Computed values

With HSE06, we obtain for tellurium (space group R-3, no. 148) (under 0.5 GPa pressure) a calculated band gap of 1.2 eV. When Te (hexagonal, P3121) at ambient pressure is measured, the band gap is 0.33 eV.
With HSE06, we obtain for MnFeNi4Ga2 (space group P4/mmm, no. 123) (under uniaxial strain of +1% in the [001] direction) (remark: doubtful: it relaxed to a cell whose proportions differ from the given one's by over 8%) a calculated band gap of 0.0 eV.
With r2SCAN, we obtain for Sc5Ag4In (space group P4/mmm) a calculated band gap of 0.0 eV.
Calculations on SnSiGeO6 (space group P1, no. 1) (+0.8% equibiaxial strain in (010)) with HSE06@PBE yield a calculated band gap of 4.9 eV.
Calculations on ZnGa2S2TeSe (space group P1) with r2SCAN yield a calculated band gap of 2.0 eV.
With HISS, we obtain for SnMn2SeS2 (space group C2/m, no. 12) (with the lattice vectors of SnPt2SeS2) a calculated band gap of 0.0 eV.
Calculations on Mn2CoPdNi2 (space group P4/mmm) (at 4 GPa) with HSE06 (remark: doubtful: the cell isn't fully relaxed) yield a calculated band gap of 0.0 eV.
With HSE06, we obtain for Y6WO12 (space group R-3, no. 148) (under 12 GPa pressure) a calculated band gap of 4.4 eV.